First-principles data

1. cubic yttrium oxide (Ia-3), Si substitutional on O: G0W0 from r²SCAN + r²SCAN relaxation energies (remark: an unsure finite-size correction; the host's gap may be too narrow; the carriers probably lie mostly on the host's atoms; not converged with the cell's size; not checked against measurements) (+3/+4) defect level above the top of the valence band 3.58 eV
2. HfO2 (Pca2₁) doped with Ti at 6.25% of the cation sublattice, (111) thin film, in-plane biaxial strain +1%, one Hf30Ti2O64 quasirandom supercell, homogeneous ferroelectric switching along the polar/spacer layer-exchange path: HSE06 on r²SCAN+rVV10 geometries (remark: not checked against measurements; may be too low, as this method's own top may lie elsewhere) polarization switching barrier 24.5 meV per formula unit
3. a 3-atom Au cluster on Al(111), unreacted with the surface: r²SCAN+rVV10 (remark: this method missed its lab check) energy of the heaped or upright form less the flat-lying form 1.04 eV
4. (2×2) phase of fcc-site O on Ir(111) at 1/4 ML coverage, Cl atom (in Cl2Si; bonded to Si) of reacted Si2Cl6 (split into Cl2Si (on Ir and O), Cl3OSi (with O from the slab, on Ir) and Cl (on Ir)), surface coverage 0.98 nm⁻²: PBEsol ΔSCF on r²SCAN+rVV10 geometries (remark: its lab check passed, but had no case like this; other products may be lower) Cl 2p3/2 binding energy (referenced to the Fermi level, calibrated to one measured line) 198.77 eV